[r2SCAN] AlAu6Mg8(2-1-13) slab [R-3, no. 148]: E_surf = 0.9 J/m^2
[r2SCAN] MoW6(70-71) slab [R-3, no. 148]: E_surf = 3.6 J/m^2
[r2SCAN] HgCu2SiTe3Se(001) slab [Cm, no. 8]: E_surf = 0.3 J/m^2
[r²SCAN+rVV10] Al2MgTe4(101) slab [I-4, no. 82] (remark: may be polar): E_surf = 0.5 J/m^2
[r2SCAN] Co3Mo(0001) slab [P-6m2, no. 187]: E_surf = 2.2 J/m^2
[r2SCAN] GaLiO2(010) slab [Pna2_1, no. 33]: E_surf = 1.4 J/m^2
[r²SCAN+rVV10] MgK2Te2(100) slab [Ibam, no. 72]: E_surf = 0.3 J/m^2
[r2SCAN] Sr3Ge2N2 [P21/m], (30-1) surface: E_surf = 0.8 J/m^2